At the r2SCAN meta-GGA level, PdAl6Ge2 (P-62m) shows a K0 of 89 GPa.